Calculations on ScCo$_{6}$Ge$_{6}$(10-11) surface (P6/mmm) (film thickness 7.5 Å) with DFT (PBEsol) yield a calculated band gap of 0.00 eV.
Calculations on La$_{5}$InSc$_{2}$O$_{12}$ (P1) with MGGAC yield a calculated band gap of 4.22 eV.
Calculations on a nanosheet of YHBrI (P-3m1) (2-layer) with HSE06+D3 yield a calculated band gap of 4.22 eV.
Calculations on LaCuAuGe$_{2}$(100) surface (I-4m2) (film thickness 6.4 Å) with HSE06 hybrid DFT yield a calculated band gap of 0.00 eV.
With HSE06 hybrid DFT, we obtain for MgLuAlO$_{4}$(11-20) surface (R3m) (film thickness 8.4 Å) a calculated band gap of 4.83 eV.
Calculations on Li2HOCl (P4mm) with DFT-LDA yield a calculated band gap of 5.10 eV.
Calculations on RbCl$_{2}$ (I4/mmm) with r2SCAN-L yield a calculated band gap of 3.02 eV.
With HSE06 hybrid DFT, we obtain for the (100) surface of paramontroseite VO2 (Pnma) (9.3 Å film) (remark: doubtful) a calculated band gap of 0.28 eV. When bulk VO2 (P21/c) is measured, the band gap is 0.6 eV.
With DFT (PBEsol), we obtain for Ag$_{2}$SnTiS$_{4}$(010) surface (Pmn2$_{1}$) (film thickness 13.1 Å) a calculated band gap of 0.99 eV.
With HSE06+D3, we obtain for a nanosheet of Nb$_{2}$Mo$_{2}$O$_{11}$ (R-3m) (2-layer) a calculated band gap of 3.67 eV.
With DFT-LDA, we obtain for Rh$_{4}$Cu$_{5}$ (I4/mmm) a calculated band gap of 0.00 eV.
Calculations on Mn3Fe6Co4Ni2 (P-1) with DFT (PBEsol) (remark: doubtful) yield a calculated band gap of 0.00 eV.
Calculations on Ra$_{2}$Sn(111) surface (Fm-3m) (film thickness 14.7 Å) with HSEsol yield a calculated band gap of 0.19 eV.
With HSE06 hybrid DFT, we obtain for the (111) surface of VRh3 (Pm-3m) (4.3 Å film) a calculated band gap of 0.00 eV.
Calculations on K$_{4}$BiSb$_{3}$S$_{4}$Se$_{4}$ (Cm) with GW (G0W0@PBEsol) yield a calculated band gap of 1.42 eV.
With r2SCAN+D3(BJ)-ATM, we obtain for Sc$_{2}$PdAg(110) surface (P4/mmm) (film thickness 7.0 Å) a calculated band gap of 0.00 eV.
With DFT (PBEsol), we obtain for RuPtO$_{4}$ (P2$_{1}$/c) a calculated band gap of 0.00 eV.
Calculations on the (100) surface of Sc3Cu (Pnma) (9.2 Å film) with vdW-DF2 yield a calculated band gap of 0.00 eV.
Calculations on FeSN (Pmn2$_{1}$) with HSE06 hybrid DFT yield a calculated band gap of 0.00 eV.
Calculations on Li$_{4}$SrBi$_{2}$(11-20) surface (R-3m) (film thickness 11.9 Å) with HSE12+SOC yield a calculated band gap of 0.79 eV.
Calculations on SrMnIrP$_{2}$ (I-4m2) with mBEEF yield a calculated band gap of 0.00 eV.
With r2SCAN meta-GGA, we obtain for Hf2TiPt2NiAl3 (Amm2) a calculated band gap of 0.00 eV.
Calculations on Ti$_{2}$W(110) surface (I4/mmm) (film thickness 6.8 Å) with HSE06 hybrid DFT yield a calculated band gap of 0.00 eV.
Calculations on the (001) surface of Ag5In2Sn2 (P-1) (11.2 Å film) with HISS yield a calculated band gap of 0.00 eV.